formula, case, method, remark, result
gas-phase reaction SiCl3(NEtMe) → SiCl2(NEtMe) + Cl, -, CCSD(T)//PBE0-D3(BJ), -, bond strength as the dissociation enthalpy at T = 298 K 457.6 kJ mol⁻¹
gas-phase reaction ScCl3(C2H4) → ScCl3 + C2H4, -, r²SCAN-D4//PBE0-D3(BJ), not checked against measurements, bond strength as the dissociation enthalpy at T = 298 K 79.1 kJ mol⁻¹
the gas-phase reaction AlCl2(OEt) → AlCl2 + OEt, -, ωB97M(2)//PBE0-D3(BJ), not checked against measurements, bond strength as the dissociation enthalpy at T = 298 K 471.3 kJ mol⁻¹
the gas-phase reaction Ru(hfac)2(CO)2 → Ru(hfac)2(CO) + CO, hfac: hexafluoroacetylacetonato, PBE0-D3(BJ), this method missed its lab check, bond strength as the dissociation enthalpy at T = 298 K 178.7 kJ mol⁻¹; entropy of reaction at 298 K and 1 bar 154 J/(mol K)
the gas-phase reaction SiF3(StBu) → SiF3 + StBu, -, r²SCAN-D4//PBE0-D3(BJ), not checked against measurements, bond strength as the dissociation enthalpy at T = 298 K 378.5 kJ mol⁻¹
gas-phase reaction SiCl2(OH2) → SiCl2 + H2O, -, ωB97M(2)//PBE0-D3(BJ), not checked against measurements, bond strength as the dissociation enthalpy at T = 298 K 44.8 kJ mol⁻¹
gas-phase reaction Hf(SiH3)(OMe)3 → Hf(SiH3)(OMe)2 + OMe, -, CCSD(T)//PBE0-D3(BJ), not checked against measurements, bond strength as the dissociation enthalpy at T = 298 K 534.1 kJ mol⁻¹
the gas-phase reaction V(nPr)Cl3 → VCl3 + nPr, -, r²SCAN-D4//PBE0-D3(BJ), -, bond strength as the dissociation enthalpy at T = 298 K 181.6 kJ mol⁻¹
gas-phase reaction CF3 → CF2 + F, -, r²SCAN-D4//PBE0-D3(BJ), -, bond strength as the dissociation enthalpy at T = 298 K 387.6 kJ mol⁻¹
the gas-phase reaction W(CO)5(CNMe) → W(CO)4(CNMe) + CO, CNMe: methyl isocyanide, PBE0-D3(BJ), this method missed its lab check, bond strength as the dissociation enthalpy at T = 298 K 198.0 kJ mol⁻¹; entropy of reaction at 298 K and 1 bar 181 J/(mol K)
gas-phase reaction Ru(acac)3 → Ru(acac)2 + acac, acac: acetylacetonato, ωB97M-V//PBE0-D3(BJ), not checked against measurements, bond strength as the dissociation enthalpy at T = 298 K 312.2 kJ mol⁻¹; reaction Gibbs free energy at 298 K and 1 bar 246 kJ mol⁻¹; reaction Gibbs free energy at 500 K and 1 bar 198 kJ mol⁻¹; reaction Gibbs free energy at 700 K and 1 bar 151 kJ mol⁻¹
gas-phase reaction Ti(NH2)3(NMe2) → Ti(NH2)3 + NMe2, -, ωB97M(2)//PBE0-D3(BJ), not checked against measurements, bond strength as the dissociation enthalpy at T = 298 K 320.9 kJ mol⁻¹
gas-phase reaction Fe(thd)3 → Fe(thd)2 + thd, "thd: 2,2,6,6-tetramethyl-3,5-heptanedionato", ωB97M-V//PBE0-D3(BJ), not checked against measurements; a ground state's spin is unsure, bond strength as the dissociation enthalpy at T = 298 K 243.4 kJ mol⁻¹; reaction Gibbs free energy at 298 K and 1 bar 174 kJ mol⁻¹; reaction Gibbs free energy at 500 K and 1 bar 124 kJ mol⁻¹; reaction Gibbs free energy at 700 K and 1 bar 75 kJ mol⁻¹
gas-phase reaction ZnCl(acac) → ZnCl + acac, acac: acetylacetonato, PBE0-D3(BJ), not checked against measurements, bond strength as the dissociation enthalpy at T = 298 K 391.9 kJ mol⁻¹; entropy of reaction at 298 K and 1 bar 188 J/(mol K)
the gas-phase reaction Ir(Me-amd)(cod) → Ir(Me-amd) + cod, "Me-amd: N,N'-dimethylacetamidinato, cod: 1,5-cyclooctadiene", CCSD(T)//PBE0-D3(BJ), not checked against measurements, bond strength as the dissociation enthalpy at T = 298 K 487.0 kJ mol⁻¹
gas-phase reaction Al(allyl)Me2 → AlMe2 + allyl, -, ωB97M-V//PBE0-D3(BJ), not checked against measurements, bond strength as the dissociation enthalpy at T = 298 K 298.2 kJ mol⁻¹; reaction Gibbs free energy at 298 K and 1 bar 247 kJ mol⁻¹; reaction Gibbs free energy at 500 K and 1 bar 212 kJ mol⁻¹; reaction Gibbs free energy at 700 K and 1 bar 178 kJ mol⁻¹